formula & space group & system & method & remark & result & lab value \\
\hline
hexagonal Al$_{3}$Ag$_{2}$Pr & P6/mmm, #191 & - & r²SCAN & - & r2SCAN square-wire resistivity ρ (w = 8 nm, T = 300 K) 36.4 uOhm cm & - \\
BN & F-43m & - & r²SCAN with independent particles and HSE06's gap & - & Abbe no. 95.0; polarization anisotropy of the absorption onset 0.00 eV; ε$_{∞}$ (IPA) 4.18; theoretical maximum solar cell efficiency for a film 500 nm thick 0.0 %; optical absorption coefficient α at 589 nm 0.00 per μm & electronic permittivity = 4.5 (zincblende) \\
rhombohedral NbZr$_{6}$N$_{7}$ & R-3, #148 & - & linear response in r²SCAN & - & electron-phonon mass enhancement parameter λ at the r2SCAN level 1.04 & - \\
tetragonal ZnAg$_{2}$SiTe$_{4}$ & I-4, #82 & - & HSE & - & theoretical E$_{g}$^dir 1.52 eV & - \\
cubic CoFeHf$_{2}$ & Fm-3m, #225 & double counting: fixed, bands: r2scan, kelvin: 600, wavelength: 5000 & r²SCAN+DMFT at 600 K with a fixed double counting, paramagnetic, from the conductivity under 0.5 eV & - & DMFT plasma frequency from the optical conductivity below 0.5 eV 4.48 eV & - \\
rhombohedral ordered MoGe$_{0.75}$Si$_{0.25}$ & R3, #146 & - & r²SCAN & - & r2SCAN square-wire resistivity ρ (w = 8 nm, T = 300 K) 104.9 uOhm cm & - \\
hexagonal HfInS$_{2}$ & P6$_{3}$/mmc, #194 & - & rev-vdW-DF2 & the magnetic order is undecided & site magnetic moment (max.) 0.06 μB; saturation magnetic polarisation J$_{s}$ 0.02 T; absolute spin polarisation at the Fermi level 5 % & - \\
cubic Bi$_{4}$InY$_{3}$ & Pm-3m, #221 & - & r²SCAN & - & ΔH$_{f}$ -0.77 eV per atom & - \\
trigonal SnTe$_{2}$ & P-3m1, #164 & - & r²SCAN, intrinsic part, bands filled at 300 K & - & σ$_{SH}$ (r2SCAN, spin ∥ spin current) 25 ħ/e S/cm; spin Hall conductivity σ$_{SH}$ from the r2SCAN meta-GGA 81 ħ/e S/cm & - \\
tetragonal Sn$_{2}$Zn$_{3}$P$_{4}$Te & I-4m2, #119 & - & r²SCAN+rVV10 & - & compression modulus 71 GPa & - \\
triclinic CuSrLiSiS$_{4}$ & P1, #1 & - & r²SCAN & - & theoretical electronic band gap 2.69 eV & - \\
Ba2CuO3 & Immm & - & r²SCAN+U & - & V/N 17.1 Å^3/atom & - \\
orthorhombic Pt$_{2}$CdCuO$_{6}$ & Cmmm, #65 & - & r²SCAN+U & - & site magnetic moment (max.) 0.59 μB; saturation magnetic polarisation J$_{s}$ 0.00 T; energetic preference for ferromagnetism over the lowest-lying alternative ordering -4 meV per magnetic atom & - \\
monoclinic Sb$_{3}$AsO$_{6}$ & P2$_{1}$, #4 & - & r²SCAN+rVV10 & - & ΔH$_{f}$ -1.40 eV per atom & - \\
ferroelectric Al$_{2}$BaO$_{4}$ & - & wavelength: 193, thickness: 2000, diameter: 50, bias: 3, gap: HSE06, bands: semilocal & HSE06, with r²SCAN's spin-orbit correction & - & theoretical bandgap of the photodiode absorber 5.80 eV & - \\
monoclinic CsB$_{2}$PO$_{6}$ & C2/c, #15 & - & r²SCAN & - & net spin moment 0.00 Bohr magnetons per atom & - \\
rhombohedral Si$_{2}$O$_{3}$Br$_{2}$ & R3, #146 & - & r²SCAN & - & calculated density 2.97 g/cm3; decomposition energy ΔE$_{d}$ (compound minus competing phases) 27 meV per atom; cohesive energy E$_{c}$ 5.17 eV per atom & - \\
TbCoGeH2 & P63/mmc & - & GGA-PBEsol & 4f moments left out & net spin moment 0.00 Bohr magnetons per atom & - \\
ZnSn2Br6 & Cm & - & r²SCAN & - & compression modulus 8 GPa & - \\
orthorhombic ordered Ga$_{0.5}$Al$_{0.5}$N & Pmn2$_{1}$, #31 & - & r²SCAN+rVV10 & - & compression modulus 207 GPa & - \\
monoclinic TaHg$_{2}$Bi$_{2}$O$_{4}$F$_{4}$ & P2$_{1}$/c, #14 & - & r²SCAN+rVV10 & - & ΔH$_{f}$ -2.13 eV per atom & - \\
rhombohedral BeTcCr$_{3}$ & R3m, #160 & - & r²SCAN & - & ΔH$_{f}$ 0.03 eV per atom & - \\
Ga2GeS & I-42d & - & HSE & - & ΔH$_{f}$ -0.36 eV per atom & - \\
monoclinic CuSbTe$_{2}$ & C2/m, #12 & - & strained cells' stresses (r²SCAN+rVV10) & - & longitudinal elastic constant c$_{l}$ (input to AMSET) 61 GPa & - \\